According to r²SCAN, the dilute limit of Y doping in Zr6C5 (C2/m) has an enthalpy of solution of Y substituting for Zr of 0.62 eV, a Zr-site substitutional solution enthalpy of Y at solute saturation of 0.62 eV and a volume change per Y atom substituting for Zr of 5.4 Å3.